Crystal; Space group; System; Theory; Result; observed
wurtz-stannite CdAg₂GeS₄; -; -; PBE0; "calculated widest gap near the Fermi level 2.445 eV; calculated gap between filled and empty levels 2.445 eV"; CdAg2GeS4 (orthorhombic): band gap = 2.32 eV
Y2ScIn2; P4/mbm; (100) surface, 15.6 Å film; BEEF-vdW; density of states within about 0.2 eV of the Fermi level 1.163 states/eV per atom; -